Formula	Symmetry	Functional	Result
SrAl2Br8	P2/c	r2SCAN+rVV10	Al NQCC (absolute value) 1.69 MHz; highest ν_NQR(Al) 0.500 MHz
CaCuP2	Fmm2	r2SCAN meta-GGA	Cu NQCC (absolute value) 9.14 MHz; highest ν_NQR(Cu) 4.65 MHz
SrLaMnFeO6	Cm	r2SCAN+U	La NQCC (absolute value) 23.9 MHz; highest ν_NQR(La) 4.86 MHz; Mn-site V_zz 0.132 ×10²¹ V/m²; EFG asymmetry (Mn) 0.46; Mn NQCC (absolute value) 1.06 MHz; highest ν_NQR(Mn) 0.305 MHz
LuGeO3Cl	C2/m	r2SCAN meta-GGA	Ge NQCC (absolute value) 38.9 MHz; highest ν_NQR(Ge) 6.03 MHz; Cl-site V_zz 1.01 ×10²¹ V/m²; EFG asymmetry (Cl) 0.67; Cl NQCC (absolute value) 1.99 MHz; highest ν_NQR(Cl) 1.07 MHz